Calculated properties

| formula | symmetry | theory | remark | result |
|---|---|---|---|---|
| ZnNi4O5 | C2/m | r2SCAN+U | - | largest atomic moment 1.67 μB; magnetisation 0.00 T; lead of parallel spins over the best other order -81 meV per magnetic atom |
| monoclinic Ir13O26(O2) | No. 10 | r²SCAN | the magnetic order is undecided | largest atomic moment 0.19 μB; magnetisation 0.00 T; size of the spin polarisation at Fermi level 6 %; lead of parallel spins over the best other order 0.0 meV per magnetic atom |
| trigonal Mg3MnNi5 | No. 164 | r²SCAN | the magnetic order is undecided | largest atomic moment 3.46 μB; magnetisation 0.00 T; size of the spin polarisation at Fermi level 0.00 %; lead of parallel spins over the best other order -2 meV per magnetic atom |
| monoclinic EuAg3MgIr3(SO4)8 | No. 12 | r²SCAN | the magnetic order is undecided | largest atomic moment 6.74 μB; magnetisation 0.14 T; lead of parallel spins over the best other order 0.0 meV per magnetic atom |